Al₃Ga₂InP₆ (No. 146), fixed InGa₂Al₃As₆ cell
functional: PET-MAD-S 1.6+D3(BJ) (machine-learned potential)
bulk modulus: 51 GPa

ordered In₀.₂Ga₀.₈As₀.₆Sb₀.₄ (No. 44)
functional: MACE-MPA-0 (machine-learned potential)
bulk modulus: 51 GPa

AlCo₅Si₄ (No. 123)
functional: PET-OMat-S (machine-learned potential)
bulk modulus: 190 GPa

CoFe₄Pt₃ (No. 123)
functional: EAM (force field)
bulk modulus: 161 GPa

ordered AuAl₀.₅In₀.₅O₂ (No. 166), fixed Au₂AlGaO₄ cell
functional: DFT (PBEsol)
bulk modulus: 243 GPa

CoHfNiZr (No. 216), fixed HfZrRuCo cell
functional: DFT (r2SCAN)
bulk modulus: 124 GPa

CrMg₂N₄Zr (No. 10)
functional: PET-OMat-S (machine-learned potential)
bulk modulus: 177 GPa

CaPbTe2 (P4/mmm)
functional: DFT (PBEsol)
bulk modulus: 43 GPa

CoNi₄Pt₃ (No. 44)
functional: PET-OMat-S (machine-learned potential)
bulk modulus: 202 GPa

IrNi₃Pt₄ (No. 139)
functional: DFT (r2SCAN)
bulk modulus: 253 GPa

Fe2Pt7 (P-62m)
functional: EAM (force field)
bulk modulus: 221 GPa

Ni7AuSn8 (P-3m1)
functional: DFT (r2SCAN)
bulk modulus: 121 GPa

C₃N₃Ti₄V₂ (No. 156)
functional: PET-OMat-S (machine-learned potential)
bulk modulus: 266 GPa

Cs2RbCrF6 (Fm-3m)
functional: DFT (PBEsol)
bulk modulus: 38 GPa

MgNiPdSc (No. 216)
functional: DFT (PBEsol)
bulk modulus: 111 GPa

Hf15Co (Cmmm)
functional: SevenNet-0 (machine-learned potential)
bulk modulus: 98 GPa

Mg2ZnSnO4 (C2/m)
functional: MACE-MPA-0 (machine-learned potential)
bulk modulus: 62 GPa

Be₄FePb (No. 216)
functional: BEEF-vdW
bulk modulus: 118 GPa

Re3Ir (Pm-3m)
functional: DFT (PBEsol)
bulk modulus: 407 GPa

Ag₈TaZr (No. 12)
functional: DFT (r2SCAN)
bulk modulus: 119 GPa

CdPb₄S₅ (No. 166)
functional: PET-MAD-S 1.6 (machine-learned potential)
bulk modulus: 60 GPa

Cu7S5SeTe (R3m)
functional: PET-OMat-S (machine-learned potential)
bulk modulus: 76 GPa

Ni₃Ti₄ (No. 191)
functional: MACE-MPA-0 (machine-learned potential)
bulk modulus: 148 GPa

Al₄Fe₅Ge (No. 123)
functional: DFT (PBEsol)
bulk modulus: 196 GPa

Li₃MgPd₁₈V₂ (No. 107)
functional: SevenNet-0 (machine-learned potential)
bulk modulus: 130 GPa

MnNb₂Zr (No. 123)
functional: vdW-DF2
bulk modulus: 142 GPa

FeIr₆Ti (No. 187)
functional: DFT (r2SCAN)
remark: not the ground state
bulk modulus: 308 GPa

Fr2Pt2Br3Cl3 (R-3m)
functional: PET-MAD-S 1.6 (machine-learned potential)
bulk modulus: 54 GPa

O₁₁Sc₂Si₄ (No. 2)
functional: MACE-MPA-0+D3(BJ) (machine-learned potential)
bulk modulus: 76 GPa

InMg₂O₆Sb (No. 146)
functional: DFT (r2SCAN)
bulk modulus: 169 GPa

Fe₅ScTa₄ (No. 123)
functional: MACE-MPA-0 (machine-learned potential)
bulk modulus: 179 GPa

AuBaP (No. 119), fixed SrAuP cell
functional: PET-OMat-S (machine-learned potential)
bulk modulus: 87 GPa